Li3Cu3Zn2Al6SeS13 (space group P1, #1) by hybrid DFT (HSE06) → calculated smallest direct gap 3.12 eV, theoretical density 3.05 g/cm^3
MgZn2N2 (space group P-3m1, #164) by hybrid DFT (HSE06) → calculated smallest direct gap 1.45 eV
Cu3Al2IrO6 (space group C2/m) by r²SCAN+U → calculated smallest direct gap 1.99 eV
NaMg2Al2SbTe4 (space group Cm, #8) by r²SCAN+rVV10 → calculated smallest direct gap 1.61 eV
Ba4Sb2O (space group P4/nmm) by hybrid DFT (HSE06) → calculated smallest direct gap 1.12 eV
ScGeH3CO3 (space group R-3) by hybrid DFT (HSE06) → calculated smallest direct gap 6.00 eV
Ca6Sb2Te3 (space group C2/m, #12) by hybrid DFT (HSE06) → calculated smallest direct gap 1.48 eV, bandgap calculated with spin–orbit coupling (SOC) 1.14 eV
Bi3Sb2Br5F10 (space group C2/m, #12) by hybrid DFT (HSE06) → calculated smallest direct gap 4.36 eV, bandgap calculated with spin–orbit coupling (SOC) 3.53 eV
InGaO3 (space group Pnma, #62) by hybrid DFT (HSE06) → calculated smallest direct gap 3.49 eV, bandgap calculated with spin–orbit coupling (SOC) 3.44 eV [observed: InGaO3 (β-Ga2O3 type, C2/m): band gap 3.3 eV (approximate)]
Sr4Ca2Hf3O10S2 (space group P21/c) by hybrid DFT (HSE06) → calculated smallest direct gap 4.06 eV
BaSrAlSbO6 (space group F-43m, #216) by hybrid DFT (HSE06) → calculated smallest direct gap 3.66 eV, bandgap calculated with spin–orbit coupling (SOC) 3.66 eV
AgAlF6 (space group R-3, #148) by hybrid DFT (HSE06) → calculated smallest direct gap 3.28 eV, bandgap calculated with spin–orbit coupling (SOC) 2.88 eV